Q: What does r²SCAN+rVV10 give for Bi3InTe4 (space group Pm)?
A: The ρ_calc is 7.67 g cm⁻³, the signed distance to the hull of all other phases (positive above) is 29 meV/atom, the crystal binding energy relative to isolated atoms is 2.79 eV atom⁻¹ and the DOS at the Fermi level is 0.15 per eV per atom.

Task: estimate the r²SCAN+rVV10 result for ScSI (space group Pmmn).
Answer: ρ_calc 3.83 g cm⁻³, signed distance to the hull of all other phases (positive above) -12 meV/atom and crystal binding energy relative to isolated atoms 4.79 eV atom⁻¹

Task: estimate the r²SCAN+rVV10 result for NaScSnO4 (space group Pmc2_1).
Answer: ρ_calc 5.04 g cm⁻³, signed distance to the hull of all other phases (positive above) 6 meV/atom and crystal binding energy relative to isolated atoms 5.55 eV atom⁻¹

Q: What does r2SCAN meta-GGA give for Sc4Sb3Te (space group Cmmm)?
A: The ρ_calc is 5.49 g cm⁻³, the signed distance to the hull of all other phases (positive above) is 8 meV/atom, the crystal binding energy relative to isolated atoms is 4.45 eV atom⁻¹ and the DOS at the Fermi level is 0.29 per eV per atom.

Task: estimate the r²SCAN+U result for Mn3TeO6 (space group R-3).
Answer: ρ_calc 5.28 g cm⁻³ and signed distance to the hull of all other phases (positive above) 9 meV/atom
Experiment gives it a density of 5.31 g/cm³ (Mg3TeO6 type, X-ray density).

Task: estimate the r2SCAN meta-GGA result for luzonite-type InGa3P4.
Answer: ρ_calc 4.31 g cm⁻³, signed distance to the hull of all other phases (positive above) 25 meV/atom and crystal binding energy relative to isolated atoms 3.52 eV atom⁻¹

Task: estimate the r²SCAN+rVV10 result for Cd3TeSe2 (space group P3m1).
Answer: ρ_calc 5.67 g cm⁻³, signed distance to the hull of all other phases (positive above) 17 meV/atom and crystal binding energy relative to isolated atoms 2.62 eV atom⁻¹

Task: estimate the r²SCAN+rVV10 result for Ca3AsP2 (space group P-62m).
Answer: ρ_calc 2.89 g cm⁻³, signed distance to the hull of all other phases (positive above) 10 meV/atom and crystal binding energy relative to isolated atoms 4.08 eV atom⁻¹

Task: estimate the r2SCAN meta-GGA result for ZrMn6Si6 (space group P6/mmm).
Answer: ρ_calc 5.80 g cm⁻³, signed distance to the hull of all other phases (positive above) 3 meV/atom, crystal binding energy relative to isolated atoms 4.52 eV atom⁻¹ and DOS at the Fermi level 0.23 per eV per atom

Q: What does r²SCAN+U+rVV10 give for hedenbergite (CaFeSi2O6)?
A: The ρ_calc is 3.69 g cm⁻³ and the signed distance to the hull of all other phases (positive above) is -16 meV/atom.
As measured, it has a density of 3.54 g/cm³ (hedenbergite).

Q: What does r²SCAN+D4 give for tetradymite-type Bi2Te2Se (space group R-3m)?
A: The ρ_calc is 7.48 g cm⁻³ and the signed distance to the hull of all other phases (positive above) is -12 meV/atom.
Measurements on it find a density of 8.08 g/cm³ (kawazulite, calculated from X-ray cell).

Q: What does r²SCAN+rVV10 give for NbAs3O8 (space group Pc)?
A: The ρ_calc is 5.19 g cm⁻³, the signed distance to the hull of all other phases (positive above) is 67 meV/atom and the crystal binding energy relative to isolated atoms is 4.93 eV atom⁻¹.

Task: estimate the r2SCAN meta-GGA result for Ba2ZnSi2O7 (space group C2/c).
Answer: ρ_calc 4.72 g cm⁻³, signed distance to the hull of all other phases (positive above) -18 meV/atom and crystal binding energy relative to isolated atoms 5.90 eV atom⁻¹
As measured, Ba2ZnSi2O7 (C2/c) has a density of 4.75 g/cm³ (Eu-doped).

Task: estimate the r2SCAN meta-GGA result for Ba8V7O22 (space group R-3m).
Answer: ρ_calc 5.42 g cm⁻³, signed distance to the hull of all other phases (positive above) 0 meV/atom and crystal binding energy relative to isolated atoms 6.05 eV atom⁻¹

Task: estimate the r²SCAN+rVV10 result for CaRhAs2 (space group Cmcm).
Answer: ρ_calc 6.15 g cm⁻³, signed distance to the hull of all other phases (positive above) 92 meV/atom, crystal binding energy relative to isolated atoms 4.39 eV atom⁻¹ and DOS at the Fermi level 0.34 per eV per atom

Q: What does r²SCAN+rVV10 give for Cd2SeS (space group I-42d)?
A: The ρ_calc is 5.23 g cm⁻³, the signed distance to the hull of all other phases (positive above) is 4 meV/atom and the crystal binding energy relative to isolated atoms is 2.86 eV atom⁻¹.